Zr6AlC (R-3) / PBEsol / wavenumber of the lowest-lying optical phonon at the Brillouin zone centre (negative if imaginary) 79.81 cm⁻¹
La4CS2 (Cmmm) / PBEsol / wavenumber of the lowest-lying optical phonon at the Brillouin zone centre (negative if imaginary) 84.90 cm⁻¹ / electron-phonon coupling strength λ 0.261 / electron mean free path at 300 K 6.850 nm
L10 NiFe, under uniaxial strain of +3% in the [100] direction, other dimensions fixed / HSE06 / wavenumber of the lowest-lying optical phonon at the Brillouin zone centre (negative if imaginary) 208.4 cm⁻¹
Pb4F4I3Br (I4mm) / r2SCAN+rVV10 / wavenumber of the lowest-lying optical phonon at the Brillouin zone centre (negative if imaginary) 39.38 cm⁻¹
SO2 (Aea2) / LDA / wavenumber of the lowest-lying optical phonon at the Brillouin zone centre (negative if imaginary) 98.68 cm⁻¹
AgNCO (P21/m) / r2SCAN+D3(BJ) / wavenumber of the lowest-lying optical phonon at the Brillouin zone centre (negative if imaginary) 30.63 cm⁻¹
manganese (Mn) (R-3m) / MEAM (force field) / wavenumber of the lowest-lying optical phonon at the Brillouin zone centre (negative if imaginary) 77.77 cm⁻¹
zinc sulfide (ZnS) (P3m1), biaxially strained by -1% in the (10-10) plane / PET-MAD-S 1.6 (machine-learned potential) / wavenumber of the lowest-lying optical phonon at the Brillouin zone centre (negative if imaginary) 26.97 cm⁻¹
magnesium orthosilicate (Mg2SiO4) (P-3m1), +3.6% strain applied along the [11-20] axis / r2SCAN / wavenumber of the lowest-lying optical phonon at the Brillouin zone centre (negative if imaginary) 149.7 cm⁻¹ / ε_∞ (isotropic average) 2.702 / long-wavelength index of refraction (isotropic average) 1.644 [experiment: unstrained Mg2SiO4 (forsterite): refractive index 1.67 (at 589 nm, single value for birefringent crystal)]
lanthanum fluorosulfide (LaSF) (P63/mmc) / r2SCAN / wavenumber of the lowest-lying optical phonon at the Brillouin zone centre (negative if imaginary) 80.54 cm⁻¹ / orientation-averaged phonon thermal conductivity at 300 K 4.383 W m⁻¹ K⁻¹ / lattice contribution to the thermal conductivity normal to the c axis at 300 K 4.762 W m⁻¹ K⁻¹ / phonon thermal conductivity along the c-axis at 300 K 3.624 W m⁻¹ K⁻¹ / mean phonon thermal conductivity κ_ph at 300 K, excluding phonon-isotope scattering 4.388 W m⁻¹ K⁻¹
CaMgIn (P4/nmm), at 3 GPa / r2SCAN / wavenumber of the lowest-lying optical phonon at the Brillouin zone centre (negative if imaginary) 77.82 cm⁻¹
Li2InAsS4 (I-42m) / PET-MAD-S 1.6 (machine-learned potential) / wavenumber of the lowest-lying optical phonon at the Brillouin zone centre (negative if imaginary) 57.11 cm⁻¹